Computed values

| Compound | Space group | Functional | Density [g/cm³] | Formation energy with respect to competing phases [meV/atom] | E_coh per atom [eV/atom] | Density of states at the Fermi level [per eV per atom] |
|---|---|---|---|---|---|---|
| SrPd2Zn2 | I4/mmm | r2SCAN | 7.20 | 50 | 3.15 | 0.30 |